Calculated properties

spinel cadmium chromite / PBEsol+DMFT at 600 K / magnetic-ion contribution to the states at the poorer edge of that gap: 82 %
AlOBr (aluminum oxybromide) in Pmmn / DFT-PBE / formation enthalpy: -2.10 eV atom⁻¹
La2BiI in R-3m / DFT-r2SCAN / formation enthalpy: -1.23 eV atom⁻¹
Re2CuAl2 in I4/mmm / DFT-r2SCAN / mass per unit volume: 11.83 g cm⁻³ / ΔE vs. competing phases: 23 meV per atom / E_coh per atom: 5.52 eV atom⁻¹ / electronic density of states at the Fermi level N(E_F): 0.35 per eV per atom